Computed values

We ran HSE06 on r2SCAN geometries on an O atom (bonded to 2 In and 1 Ga; 3.94 Å from the defect) at interstitial H (charge -1; as a hydroxyl; nearest metals Ga at 2.3 Å, Ga at 2.5 Å, In at 2.6 Å, In at 3.1 Å and In at 3.2 Å) in amorphous oxide with a metal composition of In:Ga:Zn = 3:2:1 (remark: such values missed their lab check; a learned potential made the glass; metals trap two of the electrons, and in HSE06 such forms are almost never as stable as charge +1; includes a lasting rearrangement of the glass) and found that its oxygen-17 quadrupolar coupling C_Q is 5.93 MHz.

We ran PBEsol + non-self-consistent spin-orbit coupling on rescaled r2SCAN geometries on a free-standing (111) slab, 0.71 nm thick, of gold (Au) in #225 (3 atomic planes, ordered array of 6.8 Cl adatoms per nm² on the upper surface) and found that its density of states at the Fermi energy per conductor atom is 0.434 states/(eV atom).

When a vacancy of Sb in zinc-blende GaSb in F-43m (net spin 0 μB at charge +1 and 1 μB at charge 0) is calculated with HISS (remark: one charge is never the lowest (negative U)), the configuration coordinate displacement ΔQ for the +1/0 transition is 6.08 amu^½ Å and the largest single-atom relaxation between charge states +1 and 0 is 0.65 Å.

When Cd on Ga's site next to Fe on Ga's site in wurtzite GaN in P63mc (charge -1, spin 5/2, about Cs symmetry, nucleus: Cd with 4 N at 2.17 to 2.19 Å, part of the defect, 3.19 Å from the atom with the most spin) is calculated with r2SCAN on HSE06 geometries, the local spin population from Voronoi analysis is 0.013 electrons.

We ran r2SCAN with HSE06 band edges on a substitutional Li impurity at the Al site (Li_Al) in ordered In₀.₂₅Al₀.₇₅P in #215 (alloy with ordered site occupancies, growth conditions best suited to forming the defect, μ_Li − μ_Li(elemental) = -1.19 eV, μ_Al − μ_Al(elemental) = -1.38 eV) (remark: an unsure finite-size correction; not checked against measurements) and found that its defect formation energy at the valence band maximum (q = +4) is 1.96 eV.

We ran PBE0-D3(BJ)/SMD//B3LYP-D4 on the solution-phase reaction NH₂OH + SiH₄ → SiH₃(ONH₂) + H₂ (solvent: water) (un-ionized molecules at 1 M in pure water, without explicit solvation) (remark: checked against only a few measurements) and found that its ΔrG(25 °C) is -37.4 kJ mol⁻¹.

When the reaction Ir(EtCp)(CO)2* + O* → Ir(cyclo[C(CHCH3)CHCHCHCH])(CO)2* + OH* on Ir(111) precovered with 7.4 O per nm² (simulation cell of 1.61 nm² in the surface plane) is calculated with rev-vdW-DF2 (remark: this method missed its lab check on clean surfaces' barriers; the clean surface's cell may differ in width), the transition-state destabilization relative to the clean surface, both energies referenced to the gas (positive = less stable) is 2.34 eV.

We ran r2SCAN on HSE06 geometries on the Ga–vacancy pair (Ga_Ge–Va_Ge) in diamond-cubic germanium in #227 (at the measured lattice, charge -2, spin 1/2, about Cs symmetry, nucleus: Ge with 4 Ge at 2.45 to 2.47 Å, 4.3 Å from the atom with the most spin, mean of 2 alike) (remark: probably depends on the cell's size; sensitive to the k-mesh; the isotropic part lacks core polarization) and found that its a_iso(⁷³Ge) is -7.67 MHz and its ⁷³Ge dipolar hyperfine constant T (A∥ = a_iso + 2T) is -2.07 MHz.

When an Au substitutional neighboring a Sb substitutional (Au_Si–Sb_Si) in c-elemental silicon (charge +1, spin 1/2, about Cs symmetry, nucleus: Si with 4 Si at 2.35 to 2.36 Å, 3.77 Å from the atom with the most spin, mean of 2 alike) is calculated with DD-PBE0 on HSE06 geometries (remark: the ground state is unsure; the isotropic part lacks core polarization), the ²⁹Si isotropic hyperfine coupling constant is -16.5 MHz and the ²⁹Si anisotropic hyperfine parameter b (with A∥ = a + 2b) is -4.47 MHz.

When a free-standing 2.95 nm thick (001) film of NbAs in I41md (20 atomic layers, unlike faces with the top one Nb-terminated, with 8.3 F atoms/nm² adsorbed in an ordered layer on the top face, 300 K, current along the less conductive in-plane <100> axis) is calculated with RPBE on rescaled r2SCAN geometries (remark: not checked against measurements), the conductance per unit width in the ballistic limit (Fermi energy shifted by -0.2 eV) is 10.0 G₀/nm, the conductance per unit width in the ballistic limit (Fermi energy shifted by -0.1 eV) is 7.56 G₀/nm, the conductance per unit width in the ballistic limit (Fermi energy shifted by +0.1 eV) is 4.60 G₀/nm and the conductance per unit width in the ballistic limit (Fermi energy shifted by +0.2 eV) is 5.25 G₀/nm.

When the reaction B-N + CH3OH → B-OCH3 + H-N of one molecule with one B-N bond in H-containing amorphous SiBCN (8 at.% H, simulated as Si₂₈B₂₄N₅₄C₈H₁₀) (attack on B bonded to 2 N and 1 C at one representative 1.44 Å bond, displacing N bonded to 2 B and 1 Si at 117° and 121° to the breaking bond) is calculated with r2SCAN+rVV10 (remark: the glass is a bond-switching model; other bonds change too; this glass's gap and easiest reactions may be those of defects; counted from a lower form of the glass), the ΔE_ZPE (free gas + empty glass → pre-reactive complex) is 0.06 eV.

When ruthenium monosilicide (RuSi) in #221 (under (123)[1̄1̄1] shear, all other stress components relaxed) is calculated with PBEsol (remark: the same calculation in r2SCAN missed its lab check; in r2SCAN an instability sets in before the peak), the ideal shear strength τ_max (first peak of true stress vs. strain) is 18.5 GPa.